DFT results

## Na4CdO3 (space group P-1)
r²SCAN+rVV10 results
G-modulus: 29 GPa
modulus of elasticity in tension: 74 GPa

## TlBi2AsTe2 (space group P-3m1, #164)
r²SCAN+rVV10 results
incompressibility: 44 GPa